When hafnium at the plutonium position (HfPu) in PuRu2Si2 (I4/mmm) (1 in every 5 substituted) is calculated with N12, the density of states within about 0.4 eV of the Fermi level is 1.360 states/eV per atom, the spin polarisation near the Fermi level is 58.78 %, the net spin moment of the cell is 19.61 μB and the largest spin moment on one atom is 4.869 μB.

When the (001) surface of Rh2B (Pnnm) (film 4.7 angstroms in thickness) is calculated with rev-vdW-DF2, the density of states within about 0.2 eV of the Fermi level is 1.524 states/eV per atom.

We ran LDA on the (100) surface of PdAu3In2 (C2/m) (film 5.9 angstroms in thickness) (remark: doubtful: it includes the strain energy of another functional's geometry) and found that its surface energy is 1.45 J/m².

We ran PBEsol+DMFT on VCl2I (Cmcm) and found that its largest lasting moment of a d shell in the paramagnet is 2.015 μB and its largest instantaneous moment of a d shell is 2.335 μB.

We ran HSE06 on a (001) film of Fe3Co4 (about 10 Å thick ({100} on the underlying cubic axes), with Pd for the outermost Co) and found that its net magnetic moment is 1.97 μB per atom.

We ran PBEsol on the (10-10) surface of Hf3AuCu2Zn3 (P-62m) (film 6.0 angstroms in thickness) and found that its density of states within about 0.2 eV of the Fermi level is 1.190 states/eV per atom.

We ran HSE06 on the (110) surface of MgRuGa (I4mm) (9.0 Å film) and found that its work function is 4.23 eV.

When KGeNO (Pca21) is calculated with PBEsol, the volume is 15.1 Å³ per atom.

We ran r²SCAN on the (100) surface of LaIrAuGa2 (P4/nmm) (film 8.6 angstroms in thickness) and found that its surface energy is 1.11 J/m².

When Zn substituting for In in Zr6InAl (P4/mmm) (1 in 4) is calculated with MACE-MPA-0 (machine-learned potential), the substitution energy is 0.52 eV.

We ran HSEsol on the (100) surface of Ca2MgPt2 (Immm) (film 6.4 angstroms in thickness) (remark: doubtful: it includes the strain energy of another functional's geometry) and found that its surface energy is 1.13 J/m².

When a neutral phosphorus antisite on the arsenic site (PAs) in La8As3PSe4 (R-3m) (32 atoms/cell) is calculated with HSE06, the density of states within about 0.4 eV of the Fermi level is 0.344 states/eV per atom.